DFT results

compound, space group, system, functional, cleavage energy [meV/Å²], tensile surface stress averaged over directions [N/m]
Pd2Se3, Cmcm, "(0 1 0)-oriented surface, outermost layer 2 Se, subsurface Se", r2SCAN+rVV10, 21.1, 0.1